{"formula": "Bi2FeGaO6", "sg": "P1", "xc": "r²SCAN+U", "elastic constant (C11) [GPa]": 133, "elastic constant (C12) [GPa]": 57.6, "elastic constant (C13) [GPa]": 72.6, "elastic constant (C22) [GPa]": 141, "elastic constant (C23) [GPa]": 61.2, "elastic constant (C33) [GPa]": 139}
{"formula": "BaNiZnGa2", "sg": "P4/mmm", "xc": "r²SCAN", "elastic constant (C11) [GPa]": 156, "elastic constant (C12) [GPa]": 21.8, "elastic constant (C13) [GPa]": 19.5, "elastic constant (C33) [GPa]": 147, "elastic constant (C44) [GPa]": 24.7, "elastic constant (C66) [GPa]": 27.4}
{"formula": "NH4Ni(HCO2)Cl2", "sg": "C2/c", "xc": "r²SCAN+U+rVV10", "elastic constant (C11) [GPa]": 25.4, "elastic constant (C12) [GPa]": 26.8, "elastic constant (C13) [GPa]": 20.1, "elastic constant (C22) [GPa]": 47.7, "elastic constant (C23) [GPa]": 25.4, "elastic constant (C33) [GPa]": 94.0}
{"formula": "orthorhombic yttrium(III) telluride (Y2Te3)", "sg": "Fddd, no. 70", "xc": "r²SCAN+rVV10", "elastic constant (C44) [GPa]": 19.0, "elastic constant (C55) [GPa]": 28.6, "elastic constant (C66) [GPa]": 19.8}